Calculated properties

[r2SCAN+rVV10] monoclinic C10H12N2O10Zn2 (P21/c): m_h* (⊥ ab plane) = 1.5 m_0, hole effective mass along a = 9.7 m_0, b-axis hole mass m_h,b = 27 m_0
[DFT (r2SCAN)] tetragonal Pd7ZnSb2 (I4/mmm): partial DOS of Pd 4d states at E_F per eV and Pd atom = 0.22, partial DOS of Zn 3d states at E_F per eV and Zn atom = 0.013, partial DOS of Sb 5s states at E_F per eV and Sb atom = 0.051, partial DOS of Sb 5p states at E_F per eV and Sb atom = 0.50
[hybrid DFT (HSE06)] cubic Na6(SO4)2IF (Fm-3m): calculated electronic band gap = 6.8 eV
[r2SCAN+rVV10] triclinic C8H21O4PS (P-1): d_NN(H–O) = 1.00 Å, d_NN(C–H) = 1.09 Å, d_NN(O–S) = 1.45 Å, d_NN(C–P) = 1.80 Å